compound; space group; theory; phonon-limited resistivity at 300 K along the best direction in r2SCAN [μΩ cm]; ratio of the highest to the lowest resistivity by direction in r2SCAN; phonon-limited resistivity at 77 K by Ziman's formula in r2SCAN [μΩ cm]; rise of the phonon-limited resistivity with temperature at 300 K in r2SCAN [% per K]; Drude lifetime of the electrons at 300 K in r2SCAN [fs]; plasma energy in r2SCAN [eV]
MgRh2Ga; Fm-3m; DFT (r2SCAN); 3.50; 1; 0.52; 0.366; 38.3; 6.04